Computed values

Compound, Space group, System, Functional, Remark, Result
glassy Y2Si2O7, -, "one H2O molecule, at one cell's bottleneck, in a ring of 4 Y, 3 Si and 7 O atoms, centred 1.3 Å from the nearest atom of the undisturbed glass, closest contact H to O 1.39 Å", r2SCAN on r2SCAN+rVV10 geometries, "not checked against measurements; a learned potential made the glass; bonds of the glass change; for the intact gas, which may also react with the glass; one of the path's saddles is unconfirmed, so the barrier may be too low; a lower path may be missing; the top is approximate, as no saddle converged", "permeation energy barrier ΔE_perm (top of the easiest pathway through the glass, with the free gas as zero) 1.18 eV; diffusion barrier (highest point on the lowest-barrier path through the glass, relative to the lowest-energy site) 2.16 eV"
germanium-I, -, "indium–nitrogen defect pair (In_Ge–N_Ge), global-minimum configuration found for each charge state", hybrid DFT (HSE06), -, "relaxation volume at charge -1, Fermi level at the top of the valence band -12.1 Å3; V_rel (q = -1, EF = CBM) -20.3 Å3; dE_f/dε_∥ ((001) biaxial strain, tension positive, charge state -1, EF = E_VBM) 71 meV/%; rate of change of the formation energy with uniaxial-stress tensile strain along [110], q = -1, Fermi energy at the valence band edge, lowest value over orientations 29 meV/%; formation energy change per unit tensile strain under [110] uniaxial stress, highest value over orientations, q = -1, EF at the valence band maximum 41 meV/%"
"hydroxylated α-cristobalite SiO2(101) (single silanols, 4.9 OH/nm²)", -, "band of the bend of OH bonded to Si (2 modes per cell) at the reacting site after the step O-MoCl4* + SiH4 → O-MoHCl3* + SiH3Cl (earlier: MoCl5 binds at O-H and loses Cl as HCl), 1.6 nm² per periodic cell", DFT-PBEsol, not checked against measurements; the product may have lower forms, IR intensity per cell with the field normal to the surface 58 km/mol
bulk solid phase of CuO, P21/c, etch reaction CuO(s) + 2 HCl(g) + PMe3(g) → CuCl2(PMe3)(g) + H2O(g), HSE06-D3(BJ)//r2SCAN+rVV10, only r2SCAN+rVV10 has a lab check's verdict; r2SCAN+rVV10 distorts this crystal's cell, overall energy of reaction per atom etched -1.36 eV
substitutional Sb at a Si site of the coincidence interface joining Si-terminated NiSi2(111) to Ti-terminated TiN(111), -, "solute replacing the most open Si atom, one per 0.88 nm², 7:12 surface-cell coincidence, 10.9° rotation, strain on TiN -2.8% and -2.8%", DFT (r2SCAN), "not checked against measurements; an idealized interface, with no sites tried inside the TiN", E_seg relative to a substitutional site in bulk NiSi2 (negative if bound) -1.01 eV
zincblende gallium monophosphide, -, "vacancy–hydrogen defect pair (Vac_Ga–H_i), charge 0, spin 1, about C3v symmetry, nucleus: P with 3 Ga at 2.34 to 2.36 Å, with the most spin, mean of 3 alike", hybrid DFT (HSE06), the isotropic part lacks core polarization, eigenvalue of A(³¹P) closest to zero 132 MHz; ³¹P A-tensor principal component of second-largest magnitude 135 MHz; ³¹P principal hyperfine coupling constant (largest in magnitude) 362 MHz
interstitial H close to the interface of Al2O3 on the In-terminated (001) surface of InAs, -, "7.1 Å into the InAs from interface 1, the upper cation-terminated (001) face of InAs against Al2O3, bonded to 1 As at charge +1, bonded to 1 In at charge -1", hybrid DFT (HSE06), one site in one model; its depth differs with its charge, "total spin magnetic moment (q = -1) 0.00 Bohr magnetons; shortest bond length of the H atom, to In, charge state -1 1.909 Å; IAO-based partial atomic charge on H at total charge -1 -0.24 e"
gaseous GeMe3(NSi2H6), -, name: (disilylamino)trimethylgermane, G0W0@ωB97X-D3(BJ)//ωB97X-D3(BJ), -, "binding energy of the occupied level numbered 7 from the HOMO, degenerate sets counted once 13.1 eV; binding energy of the occupied level numbered 8 from the HOMO, degenerate sets counted once 13.2 eV; binding energy of the occupied level numbered 9 from the HOMO, degenerate sets counted once 14.1 eV; binding energy of the occupied level numbered 10 from the HOMO, degenerate sets counted once 14.5 eV; binding energy of the occupied level numbered 11 from the HOMO, degenerate sets counted once 14.9 eV; binding energy of the occupied level numbered 12 from the HOMO, degenerate sets counted once 16.1 eV"